| compound | space group | theory | volume at 300 K with vibrations by PBEsol [Å³ per atom] |
|---|---|---|---|
| Y₃In₅ | Cmcm | PBEsol, at 300 K with vibrations | 25.21 |
| TaRe | Pm3̄m | PBEsol, at 300 K with vibrations | 16.01 |